Computed values

compound & case & method & remark & result \\
\hline
transition state of the gas-phase abstraction Sb(N(CH3)2)3 + NH2 → Sb(CH3NCH2)(N(CH3)2)2 + NH3 & doublet pathway & ωB97X-D3(BJ) & - & length of the breaking C–H bond 1.21 Å; breaking-bond C-H MBO 0.70; distance between the N and H atoms of the bond being made 1.48 Å; N–H Mayer bond order (forming bond) 0.33 \\
LaF₃ (0001) surface & ligand transfer F* + Al(C2H5)3 → C2H5* + AlF(C2H5)2, which hands C2H5 to a top La atom (originally bonded to 9 F), surface unit cell of 1.33 nm² & r2SCAN+rVV10 & - & change in zero-point energy from the adsorbed state to the transition state -0.03 eV; zero-point energy correction to the transition-state energy, relative to the separated reactants 0.02 eV; change in zero-point energy on adsorption, before reaction 0.05 eV; zero-point vibrational energy correction to the overall reaction energy, separated reactants to separated products 0.00 eV \\
In-Ga-O in the amorphous phase (In:Ga at. ratio 3:1) & O atom (bonded to 3 In and 1 Ga; 3.26 Å from the defect) at an O vacancy (charge 0; the missing O was bonded to 4 In; nearest metals In at 1.8 Å, In at 2.0 Å, In at 2.4 Å, In at 2.6 Å and In at 3.3 Å) & HSE06 on r2SCAN geometries & such values missed their lab check; a learned potential made the glass; it may ionize in a larger cell & ¹⁷O quadrupole coupling constant (C_Q) 1.39 MHz \\
Au_4 adsorbed on TMS-functionalized α-cristobalite SiO₂(101) (2.4 O-TMS and 2.4 OH groups per nm²) & not reacted with the substrate & rev-vdW-DF2 & the same calculation in r2SCAN+rVV10 missed its lab check; may include a change of the surface itself; an atom lies within the surface; the flat form isn't level & total energy difference, heaped or upright configuration minus flat-lying configuration 0.07 eV \\
Rh atom dissolved interstitially in amorphous ZrSiO₄ & charge q = +1, average of all cells & r2SCAN+rVV10 on r2SCAN geometries & not checked against measurements; a learned potential made the glass & activation barrier for moving 10 Å from the ground-state site 1.89 eV \\
amorphous phase of Si₄O₅N₂ & reaction Si-N + HCl → Si-Cl + H-N of one molecule with one Si-N bond, single representative site, d(Si–N) = 1.71 Å, attacked Si coordination: 1 O + 3 N, leaving N coordination: 3 Si, ∠Si–N–Si = 113° and 119° to the breaking bond & rev-vdW-DF2 on r2SCAN+rVV10 geometries & the same calculation in r2SCAN+rVV10 missed its lab check on reaction energies; a learned potential made the glass; the attacked bond doesn't fully break & reaction energy ΔE referenced to the isolated molecule and the bare glass, negative if favorable 1.14 eV \\
cleavage of the Si–O bond by aqueous HF₂⁻ in the Si(OH)₃-OSiH₃ cluster model of SiO₂ & with 6 extra explicit water molecules and 1 M etchant, via an associative route & LC-ωPBE-D3(BJ)/SMD//B3LYP-D4 & this method missed its lab check & activation free energy at 25 °C (largest rise from the reactants or any earlier minimum) 58.1 kJ/mol; log10 of the pseudo-first-order Eyring rate constant per bond in s⁻¹ at 25 °C and 1 mol/L etchant 2.6 \\
bare Cu(110) & ordered monolayer of the carboxylic acid C7H6O2 (R-COOH → RCOO* + ½ H2, R = phenyl), 3.72 molecules per nm², 1 per cell & optB88-vdW on rev-vdW-DF2 geometries & this kind of calculation missed its lab check; such changes were mostly too negative; noisy by about 0.05 eV; a thicker slab binds a little more weakly & work function shift ΔΦ on coating -0.49 eV \\